Simulation summary

Task: estimate the DFT (PBEsol) result for Ge diffusion along the Σ5 (310)[001] symmetric tilt grain boundary in fcc Rh (remark: the same calculation in r2SCAN missed its lab check).
Answer: segregation energy, E_seg, with respect to the most stable bulk site in Rh (negative for attraction) -0.67 eV